Within HSE06, trigonal MgCd2S2Te (P3m1) is found to have a theoretical bandgap of 1.01 eV.